With r2SCAN+rVV10, we obtain for the Bi3 Ga1 Nd5(11-20) surface (P6₃/mcm, #193) an E_vac − E_F of 3.45 eV. With DFT (r2SCAN), we obtain for the Si4 W3 Zr2(121) surface (Pnma, #62) an E_vac − E_F of 4.47 eV. Calculations on the Mo3 Ni1(110) surface (Pm-3n, #223) (ISPIN = 1) with DFT (r2SCAN) yield an E_vac − E_F of 4.34 eV. Calculations on the Pd9 Sb2 Zn1(113) surface (P4/mmm, #123) with DFT (r2SCAN) yield an E_vac − E_F of 4.74 eV. With DFT (r2SCAN), we obtain for the B1 Ta1(150) surface (Cmcm, #63) an E_vac − E_F of 4.62 eV. Measurements on B1 Ta1 (Cmcm) find a work function of 2.9 eV. With DFT (r2SCAN), we obtain for the Au1 Ca2 Si3(012) surface (Fmmm, #69) an E_vac − E_F of 3.77 eV. Calculations on the Ge6 Mo1 Ti2(110) surface (C222, #21) with DFT (r2SCAN) yield an E_vac − E_F of 4.11 eV. With DFT (r2SCAN), we obtain for the C1 V3(10-11) surface (P6₃22, #182) an E_vac − E_F of 3.66 eV. With DFT (r2SCAN), we obtain for the Cu1 Pd1 Sc2(111) surface (P4/mmm, #123) an E_vac − E_F of 3.40 eV. Calculations on the Br6 Cu2 Mo1(021) surface (C2/m, #12) with r2SCAN+rVV10 yield an E_vac − E_F of 5.90 eV. Calculations on the Ge1 Ta2 V3(11-20) surface (P6₃/mmc, #194) with DFT (r2SCAN) yield an E_vac − E_F of 3.75 eV. Calculations on the Ga1 N2 Ti4(10-10) surface (P6₃/mmc, #194) with DFT (r2SCAN) yield an E_vac − E_F of 4.02 eV. Calculations on the (10-13) surface of ZrBeB (P63/mmc) with DFT (r2SCAN) yield an E_vac − E_F of 3.67 eV. With RPBE, we obtain for the (115) surface of Pt6Si5 (P21/m) an E_vac − E_F of 4.84 eV. With DFT (r2SCAN), we obtain for the (01-15) surface of Y2Al3Si (R-3m) an E_vac − E_F of 3.52 eV. With r2SCAN+rVV10, we obtain for the (130) surface of Y3Pd2Ag3 (Cmcm) an E_vac − E_F of 3.50 eV.